Simulation summary

[r²SCAN+rVV10] bare Cu(111), bis(ethylcyclopentadienyl)ruthenium adsorbed on a full inhibitor layer of 1-hexene (bound by BuCHCH2 → C6H11* + ½ H2; 2.7 per nm²), 1.48 nm² cell (remark: not checked against measurements): energy of molecular adsorption, with negative values meaning bound = -0.90 eV
[optB88-vdW//r²SCAN+rVV10] TiN(111) with θ(O) = 1 at the next N sites and θ(H) = 1/3 on top of the O, tricarbonyl(trimethylenemethane)ruthenium adsorbed on a full inhibitor layer of 3-hexyne (bound by hexyne + H* → C6H11*; 3.1 per nm²), less one molecule per cell,, A = 1.62 nm² per cell (remark: not checked against measurements): energy of molecular adsorption, with negative values meaning bound = -0.65 eV